* lithium strontium orthosilicate (Li2SrSiO4) (I-42m, no. 121): B3LYP computed band gap 7.4 eV
* As3 In5 N2 (I-4m2, no. 119): DFT-PBEsol (remark: without LO-TO splitting) highest zone-center phonon frequency 467 cm-1